Computed values

| Compound | Symmetry | Case | Functional | Remark | Result |
|---|---|---|---|---|---|
| Hf2PtS3Se3 | - | two-dimensional crystal | HISS+SOC | - | electron affinity χ 4.5 eV |
| SrNiCuZn | R3m | Al substituting for Zn, 1 in 8 | vdW-DF2 | doubtful: it includes the strain energy of another functional's geometry | substitution energy -0.6 eV |
| CsKNa2Se2 | P21/m | - | GW (G₀W₀@PBEsol) | - | calculated band gap Eg 3.4 eV |
| ordered Sn0.5Ge0.5Se | P21/m | two-dimensional crystal, 1-layer-thick film | TM | doubtful: it includes the strain energy of another functional's geometry | E_f -0.2 eV atom⁻¹ |
| MoPd7 | I4/mmm | - | SevenNet-l3i5 (machine-learned potential) | - | E_f -0.1 eV atom⁻¹ |
| YbPtGe(010) surface | Pnma | 8.7 Å thick film | hybrid DFT (HSE06) | doubtful: it includes the strain energy of another functional's geometry | surface energy 1.1 J m⁻² |
| SrCd2Ge2 | I4/mmm | neutral Cd antisite on the Ge site, calculated in a cell of 25 atoms | DFT (r2SCAN) | - | average outward displacement of the defect's nearest neighbors 0.015 Å; maximum change in position of a host atom 0.066 Å |
| ZrP2O6F2 | P-3m1 | two-dimensional crystal, 1-layer-thick film | rev-vdW-DF2 | - | cleavage energy 0.2 J m⁻² |
| La2SeF2Cl2 | R-3m | - | DFT-LDA | - | electron effective mass 0.92 m_e |
| Nb4CrN5(100) surface | I4/m | 13.7 Å thick film | hybrid DFT (HSE06) | - | magnetization M 0.2 Bohr magnetons per atom |
| HfAuAl(11-20) surface | P-6m2 | 6.6 Å thick film | hybrid DFT (HSE06) | - | density of states within about 0.2 eV of the Fermi energy 0.475 states/eV per atom |
| Fe13Co2Ni | P4/mmm | Pd substituting for Co (site 1 of 2), 1/4 substitution | r²SCAN+rVV10 | - | density of states within about 0.4 eV of the Fermi energy 0.504 states/eV per atom; spin polarization near the Fermi level -46.94 %; M_tot per cell 78.97 μ_B; highest spin magnetic moment among all atomic sites 2.962 μ_B |
| CoNi5Cu4 | P4/mmm | (110) surface, 3.5 Å film | hybrid DFT (HSE06) | doubtful: the cells may be in different spin or electronic states, so their differences needn't come from the stated change | electron work function 4.3 eV |
| TaW2Mo4(110) surface | I4mm | 6.7 Å thick film | PET-MAD-S 1.6 (machine-learned potential) | - | surface energy 3.1 J m⁻² |
| Cs2PbCl6 (cesium hexachloroplumbate(IV)) | P-3 | neutral vacancy on the Cl sublattice, calculated in a cell of 27 atoms | hybrid DFT (HSE06) | - | calculated largest energy gap near the Fermi level 2.916 eV; calculated energy gap between occupied and unoccupied states 0.810 eV; M_tot per cell 1 μ_B; highest spin magnetic moment among all atomic sites 0.209 μ_B |
| KRbMnF5 | Pmmm | - | hybrid DFT (HSE06) | - | average volume per atom 19 Å³/atom |